Simulation summary

[r2SCAN+D3(BJ)-ATM+SOC] triclinic C4N5S3 (P-1) (remark: doubtful: it includes the strain energy of another functional's geometry): heat of formation = 0.3 eV/atom
[MS1] tetragonal V4AlSn (I422): heat of formation = 0.2 eV/atom
[HSE06 hybrid DFT] hexagonal TiIrSi (P-62m) (remark: doubtful: it includes the strain energy of another functional's geometry): heat of formation = -1.1 eV/atom
[RPA@r2SCAN] trigonal Co2Al3 (P-3m1): heat of formation = -0.4 eV/atom
[r2SCAN meta-GGA] orthorhombic Ti4MoCo (Cmmm): heat of formation = -0.1 eV/atom
[rSCAN] Rb2AgLuF6 (Fm-3m) (remark: doubtful: it includes the strain energy of another functional's geometry): heat of formation = -3.2 eV/atom
[vdW-DF2] trigonal PbSn2Se3 (P-3m1): heat of formation = -0.6 eV/atom
[TPSS] Ag2HfWO6 (R3): heat of formation = -1.9 eV/atom
[TM] CaMgHg2Al2 (P-3m1) (remark: doubtful: it includes the strain energy of another functional's geometry): heat of formation = -0.2 eV/atom
[OFR2] Co3PtNi4 (P4/mmm) (remark: doubtful: it includes the strain energy of another functional's geometry): heat of formation = 0.0 eV/atom
[PET-OMat-S (machine-learned potential)] rhombohedral Sc2Rh4ZnPb (R-3m): heat of formation = -0.7 eV/atom
[MACE-MPA-0 (machine-learned potential)] trigonal Mg6Ni2Ag (P-3m1): heat of formation = -0.1 eV/atom